| formula | symmetry | system | method | valence-band deformation potential [eV] |
|---|---|---|---|---|
| Al4Ga2O9 | C2/c | temperature: 300, bands: hse06, carriers: holes, doping: 19 | strained cells' levels (r2SCAN, without spin-orbit coupling) | 1.8 |